BLYP run on ordered Hf₀.₅Zr₀.₅O₂ [Cmmm, #65] finished: formation energy = -3.67 eV per atom
PET-OMat-S (machine-learned potential) run on In₂GaSb₃ [P3m1, #156] finished: formation energy = -0.11 eV per atom
DFT-PBE run on CaIn2Al2 [Imm2] finished: formation energy = -0.15 eV per atom
SevenNet-l3i5 (machine-learned potential) run on MnSi₂ [Fm3̄m, #225] finished: formation energy = -0.27 eV per atom
DFT-PBE run on SrZrCu₄Si₄ [P4mm, #99] finished: formation energy = -0.33 eV per atom
PBEsol+D3(BJ) run on ordered CdIn₁.₅Ga₀.₅O₄ [R3̄m, #166] (remark: doubtful: it includes the strain energy of another functional's geometry) finished: formation energy = -1.59 eV per atom
DFT (LDA) run on CoNi₃ [P6₃/mmc, #194] (remark: doubtful: it includes the strain energy of another functional's geometry) finished: formation energy = 0.04 eV per atom
DFT (LDA) run on Bi₅SbS₆ [P3m1, #156] finished: formation energy = -0.30 eV per atom